Simulation summary

crystal & symmetry & method & result \\
\hline
MgAgAs-type SnAuSc & - & r2SCAN & C11 152 GPa; C12 75.8 GPa; C44 62.5 GPa \\
Cu2MnGeS4 & Pmn21 & r2SCAN and PBEsol+U & C11 121 GPa; C12 58.7 GPa; C13 50.5 GPa; C22 114 GPa; C23 50.2 GPa; C33 144 GPa \\
tetragonal BeMgSe2 & I-42d & r2SCAN & C11 96.8 GPa; C12 48.0 GPa; C13 50.4 GPa; C33 76.7 GPa; C44 42.3 GPa; C66 36.2 GPa \\
monoclinic Al4BaSe7 & Pc & r2SCAN+rVV10 and r2SCAN & C44 8.3 GPa; C55 22.5 GPa; C66 18.3 GPa; C15 -0.2 GPa; C25 0.6 GPa; C35 -0.6 GPa \\
tetragonal ZrCu4S4 & I-42m & r2SCAN & C11 132 GPa; C12 51.0 GPa; C13 62.4 GPa; C33 111 GPa; C44 34.0 GPa; C66 46.9 GPa \\
orthorhombic LaBSe3 & Pna2_1 & r2SCAN & C44 33.1 GPa; C55 28.5 GPa; C66 22.0 GPa \\
monoclinic MgNa2GeO4 & Pc & r2SCAN & C44 44.1 GPa; C55 44.9 GPa; C66 26.1 GPa; C15 0.1 GPa; C25 -1.0 GPa; C35 0.2 GPa \\
cubic Mg4B6O12Se & I-43m & r2SCAN & C11 262 GPa; C12 131 GPa; C44 85.7 GPa \\
CaAl4S7 & Pmn21 & r2SCAN & C44 12.8 GPa; C55 15.2 GPa; C66 17.4 GPa \\
rhombohedral ordered MgTe0.75Se0.25 & R3m & r2SCAN+rVV10 and r2SCAN & C11 63.4 GPa; C12 31.0 GPa; C13 27.6 GPa; C33 69.0 GPa; C44 11.8 GPa; C14 5.5 GPa \\
tetragonal Li2VO9S2 & I4cm & r2SCAN+U and HSE06 & C11 124 GPa; C12 57.7 GPa; C13 21.0 GPa; C33 43.0 GPa; C44 14.0 GPa; C66 69.2 GPa \\
Ca4P2Te & I-42d & r2SCAN+rVV10 and r2SCAN & C11 98.9 GPa; C12 26.9 GPa; C13 19.0 GPa; C33 106 GPa; C44 25.1 GPa; C66 22.7 GPa \\
monoclinic MoO5P & Cc & r2SCAN+U and HSE06 & C11 250 GPa; C12 37.8 GPa; C13 80.7 GPa; C22 69.2 GPa; C23 16.0 GPa; C33 124 GPa \\
ZnAl10O16 & R3m & r2SCAN & C11 421 GPa; C12 132 GPa; C13 105 GPa; C33 388 GPa; C44 89.9 GPa; C14 -37.2 GPa \\
monoclinic AuYTe2 & Cm & r2SCAN+rVV10 and r2SCAN & C46 8.5 GPa \\
gehlenite (C2AS) & - & r2SCAN & C11 221 GPa; C12 92.7 GPa; C13 59.1 GPa; C33 172 GPa; C44 43.0 GPa; C66 83.7 GPa \\
stannite HgCu2GeS4 & I-42m & r2SCAN & C11 103 GPa; C12 67.2 GPa; C13 64.4 GPa; C33 96.0 GPa; C44 38.5 GPa; C66 44.6 GPa \\
CuAlCl4 & P-42c & r2SCAN & C11 20.9 GPa; C12 6.5 GPa; C13 14.8 GPa; C33 29.8 GPa; C44 12.9 GPa; C66 5.8 GPa \\
huntite-type neodymium gallium borate & - & r2SCAN & C11 352 GPa; C12 216 GPa; C13 113 GPa; C33 233 GPa; C44 56.7 GPa; C14 18.7 GPa \\
orthorhombic BeSeO3·H2O & P2_12_12_1 & r2SCAN & C44 37.5 GPa; C55 40.3 GPa; C66 22.6 GPa \\
Ba2MgAs2 & Cmc21 & r2SCAN+rVV10 and r2SCAN & C11 79.5 GPa; C12 22.2 GPa; C13 25.3 GPa; C22 60.1 GPa; C23 29.1 GPa; C33 57.5 GPa \\
hexagonal InCa3Na3P4 & P6_3mc & r2SCAN & C11 64.6 GPa; C12 39.2 GPa; C13 19.0 GPa; C33 85.7 GPa; C44 17.6 GPa \\
tetragonal GaBe2CuS4 & I-42m & r2SCAN & C11 138 GPa; C12 66.9 GPa; C13 70.4 GPa; C33 143 GPa; C44 68.5 GPa; C66 66.0 GPa \\
monoclinic calcium chromate(V) (Ca3Cr2O8) & C2 & r2SCAN+U and HSE06 & C11 138 GPa; C12 71.7 GPa; C13 67.1 GPa; C22 144 GPa; C23 79.9 GPa; C33 215 GPa \\